Simulation summary

Task: estimate the rev-vdW-DF2 result for a single H-for-Mo substitution 0.1 Å deep in the Mo/Si-terminated (110) slab of tetragonal MoSi2 (H displaced to one side of the vacant site, energy includes forming the vacancy) (remark: this method missed its lab check on pure metals).
Answer: substitution energy (H taken from gaseous ½ H2, Mo returned to solid Mo) 1.25 eV and segregation energy (from the like site 4.6 Å deep, negative if this site is favored) -2.87 eV